First-principles data

With TM, we obtain for the (010) surface of Sc3Hf2ZrN6 in C2/m (4.8 Å film) a density of states within about 0.2 eV of the Fermi level of 0.528 states/eV per atom.
Calculations on Au substituting for Ta (site 1 of 2) in 4Hb-TaS2 in P63/mmc (1 in 12) with rVV10 yield a density of states within about 0.4 eV of the Fermi level of 0.545 states/eV per atom.
Calculations on HfTiZr2Co2Si4 in C222 with DFT-LDA yield a density of states within about 0.4 eV of the Fermi level of 0.918 states/eV per atom, a spin polarisation near the Fermi level of 7.57 % and a largest spin moment on one atom of 0.584 μB.
With vdW-DF3-opt2, we obtain for the (101) surface of BaCaGa in P4/nmm (12.9 Å film) (remark: doubtful: it includes the strain energy of another functional's geometry) a surface energy of 0.59 J/m².
With HSE06 hybrid DFT, we obtain for the (11-20) surface of SrHfP2 in R3m (11.5 Å film) an electron affinity of 3.18 eV.
Calculations on a film, in (100) orientation, of Pd7Ni5 (about 11 Å thick, with Cu for the outermost Ni) with DFT (PBEsol) yield a mean distance to the nearest neighbour of 2.535 Å, a height between the outermost atoms of 9.240 Å and a distance from a replaced site to the nearest atom of the rest of the film of 2.488 Å.
Calculations on neutral Mg_Y in Mg9LaY2 in C2/m (36-atom cell) with HSEsol yield a density of states within about 0.4 eV of the Fermi level of 0.625 states/eV per atom.
With r2SCAN meta-GGA, we obtain for FrCuAs in C2/m a shortest distance between two atoms of 2.323 Å.
Calculations on Sc_Ni in rhombohedral LaNiO3 (1 in 8) with r2SCAN+rVV10 yield a density of states within about 0.4 eV of the Fermi level of 0.109 states/eV per atom, a spin polarisation near the Fermi level of 92.80 %, a net spin moment of the cell of 7 μB and a largest spin moment on one atom of 1.237 μB.
With HSE06+D3(BJ), we obtain for an atomically thin sheet of AsP in R-3m (2 layers) an ionization potential of 6.14 eV.
With HSE12, we obtain for the (11-20) surface of InAl2BAs4 in R3m (7.9 Å film) an electron affinity of 3.82 eV.
Calculations on the (11-20) surface of MgCdS2 in R3m (8.1 Å film) with HSE06 hybrid DFT yield a surface energy of 0.49 J/m².
With r2SCAN+D4, we obtain for the (110) surface of AgCu in P4/mmm (4.1 Å film) a work function of 4.44 eV.
With r2SCAN meta-GGA, we obtain for the (100) surface of ScZrSi in P4/nmm (16.0 Å film) a mean distance to the nearest neighbour of 2.789 Å, a distance between the film's outermost nuclei of 14.40 Å and a shortest distance between two atoms of 2.716 Å.
With optPBE-vdW, we obtain for Te substituting for S in Pd3S in Cmcm (12.5% Te) a density of states within about 0.4 eV of the Fermi level of 0.608 states/eV per atom.
With PBEsol+U, we obtain for the (010) surface of AgCoF4 in Cmmm (10.9 Å film) (remark: not the ground state) a net moment of 0.67 μB per atom.